We ran PBEsol, with HSE06's band energies on Al2 Be1 P4 Si1 [Pc, no. 7] (carriers: holes) and found that its hole mobility along the highest-mobility axis (full matrix elements) is 230 cm² V⁻¹ s⁻¹, its p-type weighted mobility μp(md*/m0)^(3/2) is 140 cm² V⁻¹ s⁻¹, its momentum relaxation time τm for holes is 91 fs, its absolute value of the Seebeck coefficient S at p = 10¹⁸ cm⁻³ (p-type, same model) is 430 uV/K, its percentage of hole resistivity due to acoustic phonon scattering (rounded to the nearest 5%) is 15 % and its valence-band DOS mass m*_DOS based on HSE06 band energies is 0.78 m₀.